DFT results

compound  space group  theory  result
ordered Hf0.5Ti0.5B2  P6/mmm  r²SCAN  bulk modulus B_0 257 GPa
Ti5WO13  P-1  HSE  high-frequency relative permittivity 5.66; min ω_opt(Γ) 56 1/cm; frequency of the highest optical mode at the Γ point (LO–TO splitting included) 1008 1/cm